According to rev-vdW-DF2//r²SCAN+rVV10, the reaction Al(dmae)* + F* + Hdmae(g) → Al(dmae)2* + HF(g) (dmae = 2-dimethylaminoethoxide) at a top Al atom (originally bonded to 5 F) on 5-coordinate surface site on α-AlF3(01-12) (1.92 nm² surface cell) (remark: not checked against measurements; a state may be metastable) has a reaction energy of the ligand's uptake of -0.26 eV.
According to r²SCAN+rVV10, the reaction Si(CH3COO)2* + CH3COOH(g) → Si(CH3COO)3* + H* (on O) at a top Si atom (originally bonded to 4 O) on a-SiO2 carrying 1.4 free OH nm⁻² (1.45 nm² surface cell) (remark: not checked against measurements; a state may be metastable; another Si also takes a fifth neighbour, which the equation doesn't show; one patch of a glass that a learned potential made; the site is in a strained three-membered ring; the surface is metastable, as it has a lower form) has a reaction energy of the ligand's uptake of -0.90 eV.
According to RPBE//r²SCAN+rVV10, the reaction Ga* + F* + CH3OH(g) → Ga(OCH3)* + HF(g) at the added Ga atom (originally bonded to 6 F) on GaF3(01-12) with one added GaF3 unit (2.01 nm² cell) (remark: not checked against measurements; a state may be metastable) has a reaction energy of the ligand's uptake of -0.06 eV.
According to RPBE//r²SCAN+rVV10, the reaction SnH3* + F* + SiH4(g) → SnH4* + SiH3F(g) at a top Sn atom (originally bonded to 5 O and 1 F) on fluorinated rutile SnO2(110) slab with 9.3 surface F per nm² (1.29 nm² surface cell) (remark: not checked against measurements; a state may be metastable; sensitive to the slab's thickness; the last uptake includes an O atom's return to its site) has a reaction energy of the ligand's uptake of -0.48 eV.
At the ωB97M-V//r²SCAN+rVV10 level, the reaction Y* + F* + SiCl4(g) → YCl* + SiFCl3(g) at the added Y atom (originally bonded to 6 F) on YF3(010) with one added YF3 unit (1.66 nm² cell) (remark: not checked against measurements) shows a reaction energy of the ligand's uptake of -0.50 eV.
At the RPBE//r²SCAN+rVV10 level, the reaction Hf(Me2amd)2* + F* + H(Me2amd)(g) → Hf(Me2amd)3* + HF(g) (Me2amd = N,N'-dimethylacetamidinate) at a top Hf atom (originally bonded to 6 F) on HfF4 (-111) (1.78 nm² surface cell) (remark: not checked against measurements; a state may be metastable) shows a reaction energy of the ligand's uptake of 2.33 eV.
At the RPBE//r²SCAN+rVV10 level, the reaction Zr(NMe2)2* + F* + Ga(NMe2)3(g) → Zr(NMe2)3* + GaF(NMe2)2(g) at a top Zr atom (originally bonded to 6 F; already out on the surface, 6.4 Å from its lattice site) on F-covered monoclinic ZrO2(-111), 18.0 F atoms/nm² (1.33 nm² cell of a rebuilt version of the surface) (remark: not checked against measurements; includes a rearrangement of the surface; the last uptake includes an O atom's return to its site; the surface has many rebuilt forms, and lower ones may exist; the surface is metastable, as it has a lower form) shows a reaction energy of the ligand's uptake of 0.08 eV.
According to HSE06-D3(BJ)//r²SCAN+rVV10, the reaction GaCl3* + THF(g) → GaCl3(THF)* at a top Ga atom (originally bonded to 3 O) on bare β-Ga2O3(010) (1.37 nm² cell) (remark: not checked against measurements; a state may be metastable; the surface is metastable, as it has a lower form) has a reaction energy of the ligand's uptake of -0.47 eV.
At the rev-vdW-DF2//r²SCAN+rVV10 level, the reaction Hf(HCOO)3* + F* + HCOOH(g) → Hf(HCOO)4* + HF(g) at a top Hf atom (originally bonded to 6 F) on amorphous HfOF2 (1.39 nm² surface cell) (remark: not checked against measurements; one site of one small amorphous model) shows a reaction energy of the ligand's uptake of 0.10 eV.
At the RPBE//r²SCAN+rVV10 level, the reaction Ga* + Cl* + CH3OH(g) → Ga(OCH3)* + HCl(g) at a top Ga atom (originally bonded to 3 N and 2 Cl) on GaN(0001) with three Cl for every four top Ga atoms (1.05 nm² surface cell) (remark: not checked against measurements; the polar slab has an unscreened field) shows a reaction energy of the ligand's uptake of 0.25 eV.
According to ωB97M-V//r²SCAN+rVV10, the reaction Ti(OiPr)3* + iPrOH(g) → Ti(OiPr)4* + H* (on O) at a top Ti atom (originally bonded to 5 O) on bare r-TiO2(110) (r = rutile) (1.15 nm² surface cell) (remark: not checked against measurements; a state may be metastable; crowded by its periodic images; sensitive to the slab's thickness) has a reaction energy of the ligand's uptake of -0.46 eV.
According to HSE06-D3(BJ)//r²SCAN+rVV10, the reaction Fe(HCOO)2* + HCOOH(g) → Fe(HCOO)3* + H* (on O) at a top Fe atom (originally bonded to 5 O) on pristine α-Fe2O3(01-12) (1.35 nm² surface cell) (remark: not checked against measurements; a state may be metastable; the last uptake includes an O atom's return to its site) has a reaction energy of the ligand's uptake of -1.41 eV.
At the RPBE//r²SCAN+rVV10 level, the reaction ZrBr2* + F* + HBr(g) → ZrBr3* + HF(g) at a top Zr atom (originally bonded to 6 F) on amorphous ZrF4 (1.39 nm² cell) (remark: not checked against measurements; a state may be metastable; one site of one small amorphous model) shows a reaction energy of the ligand's uptake of 0.94 eV.
At the rev-vdW-DF2//r²SCAN+rVV10 level, the reaction Y(OCH3)2* + CH3OH(g) → Y(OCH3)3* + H* (on O) at a top Y atom (originally bonded to 5 O) on clean Y2O3(111) surface of the bixbyite phase (1.94 nm² surface cell) (remark: not checked against measurements) shows a reaction energy of the ligand's uptake of -1.70 eV.
According to RPBE//r²SCAN+rVV10, the reaction Hf(SCH3)3* + F* + CH3SH(g) → Hf(SCH3)4* + HF(g) at a top Hf atom (originally bonded to 6 F) on HfF4 (100) (1.52 nm² surface cell) (remark: not checked against measurements; a state may be metastable) has a reaction energy of the ligand's uptake of 1.75 eV.
At the RPBE//r²SCAN+rVV10 level, the reaction Pd(THF)* + THF(g) → Pd(THF)2* at a top Pd atom (originally bonded to 4 Cl) on (110) surface of α-PdCl2 (1.55 nm² surface cell) (remark: not checked against measurements; a state may be metastable) shows a reaction energy of the ligand's uptake of 0.35 eV.